Computed values

At the r2SCAN molecular dynamics level, the recoil ejection of Si(CH3) from the surface of amorphous SiO2 with 4.1 nm⁻² Si-CH3 (simulated at 0 K in a 1.45 nm² cell, one trajectory: Si(CH3) (3 Si-O bonds to the surface, Si 2.25 Å below the highest atom) kicked as a whole along the outward normal with 30.63 eV, the departing fragment being the kicked atoms plus any ligands held on them, less any that have broken away) (remark: a learned potential made the glass) shows a drag-back force on the escaping fragment at 42.14 fs of 7.20 eV/Å.